DFT results

CrMn3O6 [R-3], (01-12) slab, outermost layer O, subsurface O and Mn / r2SCAN+U / filled surface states above valence top 0.12 eV / tensile surface stress averaged over directions -0.5 N/m
monoclinic ScNa3F6, (0 0 1) slab, outermost layer NaF, subsurface F / r2SCAN / filled surface states above valence top 0.25 eV / tensile surface stress averaged over directions 0.0 N/m
AgY3O6 [P-1], (0 1 -1) slab, outermost layer a half-occupied layer of AgO2, subsurface Y / r2SCAN / filled surface states above valence top 0.28 eV / empty surface states below conduction bottom 0.19 eV / tensile surface stress averaged over directions 0.7 N/m
BaMg2P2O8 [R-3], (0001) slab, outermost layer a half-occupied layer of Ba, subsurface O / r2SCAN / filled surface states above valence top 0.14 eV / tensile surface stress averaged over directions -0.3 N/m